We ran r2SCAN+rVV10 on a free-standing HfO2 slab (parent phase: tetragonal P42/nmc, orientation: (101), cation layers: 5) (indexed on a 3.6 × 3.6 × 5.2 Å cell, with 4 × (O replaced by 2 F) on each face per 45 Å² cell) (remark: not checked against measurements; it may have no barrier to the lower form; only metastable) and found that its surface energy per unit area (mean of both faces, relative to the crystal and free HF and H2O at 0 K) is -0.95 J/m^2, its energy with respect to the bulk monoclinic (P21/c) phase and isolated HF and H2O molecules at 0 K is -137.6 meV per cation, its reaction energy ΔEr of the pristine film with HF, releasing H2O, per O replaced by 2 F (negative if favourable) is -1.749 eV, its ΔE above the lowest-energy configuration found for the same film is 66 meV per cation, its magnitude of the vacuum potential step across the slab is 0.00 eV and its IP − IP_bare (each from the bulk valence band edge and averaged over both faces) is 2.11 eV.
We ran PBEsol on r2SCAN+rVV10 geometries on a free-standing (101) film of 4 cation layers cut from polar orthorhombic (Pca21) ZrO2 (polar axis c, with 1 × (F⁻ added on the positive face and O replaced by F on the negative face) per 37 Å² cell) (remark: not checked against measurements) and found that its surface energy per unit area (mean of both faces, relative to the crystal and free HF and H2O at 0 K) is 0.94 J/m^2, its energy with respect to the bulk monoclinic (P21/c) phase and isolated HF and H2O molecules at 0 K is 593.6 meV per cation, its ΔE_bulk of the parent phase relative to the m-phase (P21/c) is 52.3 meV per cation, its per-pair energy of placing charges on the bare film's surfaces by reaction with HF and elimination of H2O (negative means energetically favourable) is -3.164 eV and its electron potential energy in vacuum outside the positive polar surface minus that outside the negative one is -0.65 eV.
We ran r2SCAN+rVV10 on a free-standing Hf0.5Zr0.5O2 slab (parent phase: tetragonal P42/nmc, orientation: (101), cation layers: 5) (indexed on a 3.6 × 3.6 × 5.2 Å cell, Hf and Zr in alternate planes, with 1 × (3 O replaced by 2 N) on each face per 45 Å² cell) (remark: not checked against measurements; it may have no barrier to the lower form; only metastable) and found that its surface energy per unit area (mean of both faces, relative to the crystal and free NH3 and H2O at 0 K) is 3.38 J/m^2, its energy with respect to the bulk monoclinic (P21/c) phase and isolated NH3 and H2O molecules at 0 K is 1047.4 meV per cation, its ΔE_rxn for the bare film reacting with NH3 to release H2O, per 3 O exchanged for 2 N (negative = exothermic) is 5.283 eV, its ΔE above the lowest-energy configuration found for the same film is 35 meV per cation, its magnitude of the vacuum potential step across the slab is 0.35 eV and its IP − IP_bare (each from the bulk valence band edge and averaged over both faces) is 0.03 eV.